DFT results

With HSE, we obtain for a pair made of substitutional Si on the Al site and substitutional Hf on the Al site in sapphire (Al₂O₃) (charge +1, spin 1/2, about C3 symmetry, nucleus: Al with 6 O at 1.83 to 2.05 Å, 3.37 Å from the atom with the most spin, mean of 3 alike) (remark: this charge is never the stable one; the isotropic part lacks core polarization) a principal ²⁷Al hyperfine coupling of smallest magnitude of 3.31 MHz, an intermediate-magnitude principal component of A(²⁷Al) of 3.40 MHz and a principal ²⁷Al hyperfine coupling of largest magnitude of 4.87 MHz.